tetragonal Co1 Pt1 in P4/nmm, tetragonal, on the lattice of RuPt by PBEsol → mean distance to the nearest neighbour 2.626 Å, mean distance from the Co site to its 12 nearest neighbours 2.652 Å
NbMn4In in F-43m by MACE-MPA-0 (machine-learned potential) → volume 13.6 Å³/atom